crystal  system  functional  remark  C-I bond length in the transition state (breaking bond) [angstrom]  imaginary frequency of the transition state (magnitude, rigid slab) [cm-1]  net atomic Bader charges summed over the adsorbate in the transition state [e]  zero-point vibrational energy correction to the forward reaction barrier [eV]
the reaction CH3CH2I* → C2H5* + I* on Ru(0001) precovered with 1.9 (EtCp) per nm²  1.59 nm² cell  rev-vdW-DF2  further bonds break past the saddle  2.66  58  -0.15  -0.07